Calculated properties

| Compound | Case | Theory | Remark | Gibbs free energy of activation ΔG‡ at 25 °C for the greatest climb from the reactants or any previously reached minimum [kJ/mol] | log10(k_Eyring/s⁻¹) per bond at 25 °C with 1 mol/L etchant |
|---|---|---|---|---|---|
| OH⁻-mediated Si–N bond breaking in the Si(OH)3-NHSiH3 cluster model of silicon nitride in water | no additional explicit H2O molecules, 1 mol/L etchant, associative route | ωB97M-V/C-PCM//B3LYP-D4 | this method missed its lab check; with so few waters the barrier may be far off; ωB97M-V's Si-N barriers are far below those from measured etch rates | 59.2 | 2.4 |